DFT results

* LaGa2 (P6/mmm), spin-orbit: if heavy: phonons alone in r²SCAN, at 300 K phonon-limited electrical resistivity at 300 K (r2SCAN, including any spin-orbit correction) 53.43 μΩ cm, electronic mean free path ℓ at T = 300 K from r²SCAN, with any spin–orbit coupling correction included 3.9 nm
* YAuIn₂ (Cmcm), spin-orbit: if heavy: the Boltzmann equation for a metal (on r²SCAN's electron-phonon coupling, with PBEsol's spin-orbit correction) phonon-limited electrical resistivity at 300 K (r2SCAN, including any spin-orbit correction) 39.80 μΩ cm, phonon-limited resistivity along the most conductive direction at 300 K 31.12 μΩ cm, ρ_max/ρ_min over crystal directions 1.63, electronic mean free path ℓ at T = 300 K from r²SCAN, with any spin–orbit coupling correction included 6.5 nm, τ_Drude (300 K, r2SCAN, SOC-corrected where applicable) 8.9 fs, electrical resistivity of a square nanowire 8 nm wide at 300 K (r2SCAN, with any SOC correction) 47.5 μΩ cm
* Sc3TaN4 (P63/mmc), spin-orbit: if heavy: the Boltzmann equation for a metal (on r²SCAN's electron-phonon coupling, with PBEsol's spin-orbit correction) phonon-limited electrical resistivity at 300 K (r2SCAN, including any spin-orbit correction) 27.53 μΩ cm, phonon-limited resistivity at 300 K along the most conductive direction (r2SCAN, with any spin-orbit correction) 25.81 μΩ cm, ρ_max/ρ_min over directions (r2SCAN, SOC-corrected where applicable) 1.23, electronic mean free path ℓ at T = 300 K from r²SCAN, with any spin–orbit coupling correction included 27.4 nm, τ_Drude (300 K, r2SCAN, SOC-corrected where applicable) 54.4 fs, electrical resistivity of a square nanowire 8 nm wide at 300 K (r2SCAN, with any SOC correction) 90.5 μΩ cm
* LuCu₄Be (P6̄m2), spin-orbit: if heavy: the Boltzmann equation for a metal (on r²SCAN's electron-phonon coupling, with PBEsol's spin-orbit correction) phonon-limited electrical resistivity at 300 K (r2SCAN, including any spin-orbit correction) 15.16 μΩ cm, phonon-limited resistivity at 300 K along the most conductive direction (r2SCAN, with any spin-orbit correction) 12.43 μΩ cm, ρ_max/ρ_min over directions (r2SCAN, SOC-corrected where applicable) 1.37, 300 K mean free path of conduction electrons 6.02 nm, τ_Drude (300 K, r2SCAN, SOC-corrected where applicable) 8.0 fs, electrical resistivity of a square nanowire 8 nm wide at 300 K (r2SCAN, with any SOC correction) 17.8 μΩ cm
* HfTi₂N (C2/m), spin-orbit: if heavy: the Boltzmann equation for a metal (on r²SCAN's electron-phonon coupling, with PBEsol's spin-orbit correction) phonon-limited electrical resistivity at 300 K (r2SCAN, including any spin-orbit correction) 63.88 μΩ cm, phonon-limited resistivity at 300 K along the most conductive direction (r2SCAN, with any spin-orbit correction) 53.23 μΩ cm, ρ_max/ρ_min over directions (r2SCAN, SOC-corrected where applicable) 1.84, electronic mean free path ℓ at T = 300 K from r²SCAN, with any spin–orbit coupling correction included 3.3 nm, Drude scattering time τ at 300 K 12.2 fs, electrical resistivity of a square nanowire 8 nm wide at 300 K (r2SCAN, with any SOC correction) 73.9 μΩ cm
* Zr₄AuIn₃ (P4/mmm), spin-orbit: if heavy: the Boltzmann equation for a metal (on r²SCAN's electron-phonon coupling, with PBEsol's spin-orbit correction) phonon-limited electrical resistivity at 300 K (r2SCAN, including any spin-orbit correction) 36.11 μΩ cm, phonon-limited resistivity along the most conductive direction at 300 K 28.15 μΩ cm, ρ_max/ρ_min over crystal directions 2.95, electronic mean free path ℓ at T = 300 K from r²SCAN, with any spin–orbit coupling correction included 4.4 nm, τ_Drude (300 K, r2SCAN, SOC-corrected where applicable) 9.6 fs, electrical resistivity of a square nanowire 8 nm wide at 300 K (r2SCAN, with any SOC correction) 36.6 μΩ cm
* Sr₃Zn₃Al (Cmcm), spin-orbit: if heavy: phonons alone in r²SCAN, at 300 K phonon-limited electrical resistivity at 300 K (r2SCAN, including any spin-orbit correction) 59.63 μΩ cm, electronic mean free path ℓ at T = 300 K from r²SCAN, with any spin–orbit coupling correction included 4.6 nm
* ScMg₈ (Cmcm), spin-orbit: if heavy: phonons alone in r²SCAN, at 300 K phonon-limited electrical resistivity at 300 K (r2SCAN, including any spin-orbit correction) 16.51 μΩ cm, electronic mean free path ℓ at T = 300 K from r²SCAN, with any spin–orbit coupling correction included 11.4 nm
* Sr₂CuGa₇ (P4mm), spin-orbit: if heavy: phonons alone in r²SCAN, at 300 K phonon-limited electrical resistivity at 300 K (r2SCAN, including any spin-orbit correction) 20.55 μΩ cm, 300 K mean free path of conduction electrons 8.01 nm
* ScHfN₂ (I4₁/amd), spin-orbit: if heavy: the Boltzmann equation for a metal (on r²SCAN's electron-phonon coupling, with PBEsol's spin-orbit correction) phonon-limited electrical resistivity at 300 K (r2SCAN, including any spin-orbit correction) 11.33 μΩ cm, phonon-limited resistivity at 300 K along the most conductive direction (r2SCAN, with any spin-orbit correction) 10.73 μΩ cm, ρ_max/ρ_min over directions (r2SCAN, SOC-corrected where applicable) 1.19, electronic mean free path ℓ at T = 300 K from r²SCAN, with any spin–orbit coupling correction included 9.6 nm, τ_Drude (300 K, r2SCAN, SOC-corrected where applicable) 9.5 fs, electrical resistivity of a square nanowire 8 nm wide at 300 K (r2SCAN, with any SOC correction) 19.9 μΩ cm
* LiZr₂Rh₃ (P4/mmm), spin-orbit: if heavy: phonons alone in r²SCAN, at 300 K phonon-limited electrical resistivity at 300 K (r2SCAN, including any spin-orbit correction) 14.12 μΩ cm, electronic mean free path ℓ at T = 300 K from r²SCAN, with any spin–orbit coupling correction included 16.7 nm
* BaCuGa (P63/mmc), spin-orbit: if heavy: phonons alone in r²SCAN, at 300 K phonon-limited electrical resistivity at 300 K (r2SCAN, including any spin-orbit correction) 45.42 μΩ cm, electronic mean free path ℓ at T = 300 K from r²SCAN, with any spin–orbit coupling correction included 3.7 nm